* Cu1 Ni7 (Fm-3m, No. 225): DFT-PBEsol enthalpy of formation 0.02 eV per atom
* Au2 Cu1 In1 (P4/mmm, No. 123): DFT-PBE enthalpy of formation -0.08 eV per atom
* P1 Pb2 Sc1 Se6 (Fm-3m, No. 225): DFT-PBEsol enthalpy of formation -0.30 eV per atom
* ordered Ga2S1.5Te1.5 (C2/m, No. 12): r2SCAN+rVV10 enthalpy of formation -0.40 eV per atom
* WReS4 (P-6m2): DFT-PBEsol (remark: doubtful: it includes the strain energy of another functional's geometry) enthalpy of formation -0.67 eV per atom
* O1 Zn1: DFT-r2SCAN (remark: doubtful: it includes the strain energy of another functional's geometry) enthalpy of formation -1.66 eV per atom; vs experiment: formation enthalpy -348.28 kJ/mol (298.15 K)
* Ga3ScO6 (R-3), R-3 order with 50% unlike pairs: MACE-MPA-0+D3(BJ) (machine-learned potential) enthalpy of formation -2.47 eV per atom
* S1 Se1 V1 (P-6m2, No. 187): DFT (LDA) (remark: doubtful: it includes the strain energy of another functional's geometry) enthalpy of formation -0.88 eV per atom
* Ba2 F12 Ge1 Pb1 (C2/m, No. 12): optB86b-vdW (remark: doubtful: it includes the strain energy of another functional's geometry) enthalpy of formation -3.02 eV per atom
* Nb2Se8I (I422): DFT-PBEsol (remark: doubtful: it includes the strain energy of another functional's geometry) enthalpy of formation -0.60 eV per atom
* B3 In1 N4 (P-6m2, No. 187): r2SCAN+rVV10 (remark: doubtful: it includes the strain energy of another functional's geometry) enthalpy of formation 0.73 eV per atom
* C1 Hf1 Pb1 Sn1 (P3m1, No. 156): PET-MAD-S 1.6 (machine-learned potential) (remark: doubtful: it includes the strain energy of another functional's geometry) enthalpy of formation 0.08 eV per atom
* Ge4SSeTe2 (P2/m): DFT-PBE enthalpy of formation -0.12 eV per atom
* cubic perovskite YAlO3 (Pm-3m): DFT-PBE (remark: doubtful: it includes the strain energy of another functional's geometry) enthalpy of formation -3.14 eV per atom; vs experiment: YAlO3 (perovskite, Pnma): formation enthalpy -1813.4 kJ/mol (298 K)
* MoSeTe (P-6m2): optB88-vdW enthalpy of formation -0.39 eV per atom
* Bi1 Li2 O6 Sb1 (P4/m, No. 83): DFT-PBEsol enthalpy of formation -1.36 eV per atom
* O2 Sr1 Zn1 (P4/mmm, No. 123): MACE-MPA-0 (machine-learned potential) enthalpy of formation -1.90 eV per atom
* O3 Sn1 Sr1 (Cmcm, No. 63): DFT-PBE enthalpy of formation -2.17 eV per atom
* Co3 Ge3 Nb1 Ta2 (Ima2, No. 46): DFT-PBE enthalpy of formation -0.35 eV per atom
* Al1 As2 In3 P2 (R3m, No. 160): PET-OMAD-S (machine-learned potential) enthalpy of formation -0.26 eV per atom
* PbSi5Ge6 (Cm): DFT-PBEsol enthalpy of formation 0.10 eV per atom
* C2 Si1 Zr1 (P6_3mc, No. 186): DFT-PBEsol enthalpy of formation 0.02 eV per atom
* Hg3SiTe (Pmmm): MACE-MPA-0 (machine-learned potential) enthalpy of formation 0.17 eV per atom
* Cl4 Gd1 Na1 (P-1, No. 2): PBE+U enthalpy of formation -2.55 eV per atom